Calculations on a fluorine substitutional on oxygen in bixbyite yttria (charge +1) with r²SCAN yield a QTAIM charge of a single Y atom 2.3 Å away from the defect centre of 2.20 e, an average net Bader charge of 2 yttrium atoms at a distance of 2.4 Å from the defect centre of 2.21 e, a QTAIM charge of a single Y atom 2.5 Å away from the defect centre of 2.20 e, an average net Bader charge of 4 oxygen atoms at a distance of 2.9 Å from the defect centre of -1.47 e, a QTAIM charge of a single O atom 3.0 Å away from the defect centre of -1.47 e and a QTAIM charge of a single O atom 3.4 Å away from the defect centre of -1.47 e.